We ran ωB97M-V//ωB97X-D3(BJ) on gaseous Ga (name: gallium atom) (remark: not checked against measurements; an atom's spin-orbit lowering may be too small) and found that its adiabatic electron affinity is 0.18 eV. We ran HSE06 ΔSCF on r2SCAN geometries on a Ga atom (with a share of the trapped electrons; neighbours O at 1.85, 1.90 and 1.91 Å; nearest metal Ga at 2.37 Å; 4.1 Å from the defect) at an O vacancy holding one H (charge -1; as H on metal; the missing O was bonded to 1 Ga and 3 Zn; nearest metals Ga at 1.8 Å, Zn at 1.9 Å, Zn at 2.2 Å, Zn at 2.6 Å and Zn at 3.3 Å) in a-In–Ga–Zn–O with cation ratio In:Ga:Zn = 1:3:6 (remark: not checked against measurements; a learned potential made the glass; metals trap two of the electrons, and in HSE06 such forms are almost never as stable as charge +1; without the cell's charged background, about 0.2 eV higher per unit of positive charge) and found that its core-level Ga 2p binding-energy shift (relative to its element's mean in the defect-free film) is -0.33 eV. When the reaction CHNH2* → CNH2* + H* on Si-terminated hexagonal MoSi2(10-11) is calculated with r2SCAN+rVV10//rev-vdW-DF2 (remark: the same calculation in rev-vdW-DF2 missed its lab check), the activation barrier from the adsorbed reactant is 0.77 eV. We ran r2SCAN+rVV10 on AlN (wurtzite), La content 8.33% of all cation sites, adjacent basal planes filled in turn by La (variable-cell relaxation to zero stress, Al44La4N48 supercell) (remark: this method missed its lab check) and found that its electromechanical coupling kt² is 7.5 %. When an O atom (bonded to 1 In, 1 Ga and 2 Zn; 3.66 Å from the defect) at an O vacancy holding two H (charge 0; as two H on metals; the missing O was bonded to 1 In, 1 Ga and 2 Zn; nearest metals Ga at 1.9 Å, Zn at 2.1 Å, Zn at 2.1 Å, In at 2.4 Å and Zn at 3.3 Å) in amorphous In-Ga-Zn oxide (In:Ga:Zn = 2:1:3) is calculated with LAK on r2SCAN geometries (remark: such values missed their lab check; a learned potential made the glass; the sign means little, as η is near 1), the quadrupole coupling C_Q of ¹⁷O is -2.08 MHz. We ran ωB97M-V//ωB97X-D3(BJ) on gaseous GaF2(NH2) (name: amidodifluorogallium) and found that its N 2p share of the orbital emptied by vertical ionization is 92 %, its Ga 4p share of the orbital emptied by vertical ionization is 4 % and its root-mean-square radius of the orbital emptied by vertical ionization is 1.1 Å. We ran DFT-r2SCAN on an O atom (bonded to 4 In; 2.34 Å from the defect) at an O vacancy (charge +2; the missing O was bonded to 4 In; nearest metals In at 2.4 Å, In at 2.5 Å, In at 2.6 Å, In at 3.1 Å and In at 3.2 Å) in amorphous In-Ga mixed oxide with a molar In-to-Ga ratio of 3:1 (remark: such values missed their lab check; a learned potential made the glass; includes a lasting rearrangement of the glass) and found that its quadrupole coupling C_Q of ¹⁷O is -1.95 MHz and its field-gradient asymmetry η is 0.49. When the gas-phase dissociative ionization e⁻ + Mo(NMe2) → Mo⁺ + NMe2 + 2 e⁻ is calculated with PBE0-D3(BJ)//ωB97X-D3(BJ) (remark: not checked against measurements), the thermochemical threshold energy at 0 K is 9.31 eV. When rock salt GaN with Sc on 4.17% of the cation sites (stress-free, one quasi-random Ga46Sc2N48 cell) is calculated with r2SCAN+rVV10, the effective coordination number of Ga is 6.0, the mean bond length of Ga is 2.108 Å, the effective coordination number of Sc is 6.0, the mean bond length of Sc is 2.183 Å, the effective coordination number of N is 6.0 and the mean bond length of N is 2.110 Å. We ran DD-PBE0 on HSE06 geometries on an oxygen divacancy in B4 zinc monoxide (charge +1, spin 1/2, about C1 symmetry, nucleus: O with 4 Zn at 1.95 to 1.99 Å, 1.95 Å from the atom with the most spin) (remark: this charge is never the stable one) and found that its isotropic ¹⁷O hyperfine coupling a is -16.2 MHz, its axial ¹⁷O hyperfine coupling b (A∥ = a + 2b) is -3.83 MHz, its quadrupole coupling eQVzz/h of ¹⁷O is -0.80 MHz and its net spin on the atom (in its Voronoi cell) is 0.024 electrons. We ran LAK on r2SCAN geometries on an O atom (bonded to 1 Ga and 2 Zn at 1.82 to 1.95 Å) in amorphous In-Ga-Zn oxide (In:Ga:Zn = 5:1:6) (defect-free, quenched sample 2) (remark: such values missed their lab check; a learned potential made the glass) and found that its quadrupole coupling C_Q of ¹⁷O is 3.73 MHz. When N on O's site in amorphous InGaZnO4 (at an O site originally bonded to Ga at 1.81 Å, Zn at 2.00 Å, In at 2.10 Å) is calculated with HSE06 (relaxed in HSE06) (remark: a learned potential made the glass; not checked against measurements, and a related check on crystals missed; one site in one model), the reaction energy of filling the O vacancy (negative if favourable) (from ½N2, charge 0 when empty and -1 when filled, Fermi level at the conduction band minimum) is 0.68 eV and the reaction energy of filling the O vacancy (negative if favourable) (from ½N2, charge +2 when empty and -1 when filled, Fermi level at the conduction band minimum) is 0.58 eV.